Calculated properties

We ran DFT (r2SCAN) on ScHfSn4 [Amm2, No. 38] and found that its lightness (L*) is 80, its CIE 1976 a* coordinate is 0.00, its yellowness (b*) is 1 and its CIELAB chroma C* is 1.
We ran r2SCAN+rVV10 on C24H16Cd2N18 [P-1, No. 2] and found that its conduction-band effective mass is 4.80 m_0.
When CoRuZnSn [F-43m] is calculated with DFT (r2SCAN), the unscreened Drude plasma energy is 4.62 eV, the lowest-energy plasmon is 18.87 eV, the quasi-static Q_LSPR (−ε1/ε2) at 633 nm is 0.28, the percentage of solar radiation absorbed by an opaque slab is 42 %, the visible light transmission (VLT) through a 10 nm film is 31 % and the interband ε2 averaged over 800–2500 nm is 32.
We ran DFT (r2SCAN) on Sc4Ni3Rh [Pmmm, No. 47] and found that its Sc 3d electron count per atom (filled states) is 1.9, its occupied Sc 3d band center relative to the Fermi level is -2.32 eV, its Ni 3d electron count per atom (filled states) is 8.9, its occupied Ni 3d band center relative to the Fermi level is -2.07 eV, its Rh 4d electron count per atom (filled states) is 8.4 and its occupied Rh 4d band center relative to the Fermi level is -2.97 eV.